First-principles data

- reaction intermediate for cleavage of the In–N bond in In(OH)₂(H₂O)-NHIn(OH)₂(H₂O) (InN cluster model) by H₃PO₄ in aqueous solution, 3 further explicit waters, etchant at 1 mol/L, a path on which the metal first binds the new group; at this point: with the bond whole and a new group other than water on the metal: ωB97M-V/SMD//B3LYP-D4 In-N Wiberg bond order (bond to the leaving group) 0.45, intrinsic atomic orbital charge on the central In 1.55 e, intrinsic atomic orbital charge on the leaving N -1.00 e